DFT results

According to DFT-r2SCAN, La substituting for Al in a stack of amorphous Al₂O₃ sandwiched between Mo(110) electrodes, with 6.2 nm⁻² of excess O (2.4 Å from the electrode's outer plane at interface 1, at a site bonded to 5 O, 8.9×10¹³ per cm²) (remark: one site in one model; only its sign was checked against measurements) has a ΔSBH for electrons (positive = increase in effective work function) of 0.03 eV.
At the LAK level, Cl occupying one O lattice site in an orthorhombic-phase Hf₀.₅Zr₀.₅O₂ stack with W(001) contacts on both sides (2.3 Å from the electrode's outer plane at interface 1, at a site bonded to 2 Hf + 1 W, 7.5×10¹³ per cm²) (remark: one site in one model; includes a wider rearrangement of the stack; only its sign was checked against measurements) shows a ΔSBH for electrons (positive = increase in effective work function) of 0.18 eV.
At the LAK level, V_O in a TaN(001)/m-HfO₂(001)/TaN(001) stack (4.4 Å from the electrode's outer plane at interface 1, in the monoclinic HfO2, at a site bonded to 3 Hf, 7.5×10¹³ per cm²) (remark: one site in one model; only its sign was checked against measurements) shows a ΔSBH for electrons (positive = increase in effective work function) of -0.01 eV.
At the LAK level, Ti-for-Zr substitution in a monoclinic ZrO₂(010) stack with TiN(001) electrodes on both sides (2.0 Å from the electrode's outer plane at interface 1, at a site bonded to 1 N + 6 O, 9.2×10¹³ per cm²) (remark: one site in one model; only its sign was checked against measurements) shows a ΔSBH for electrons (positive = increase in effective work function) of 0.29 eV.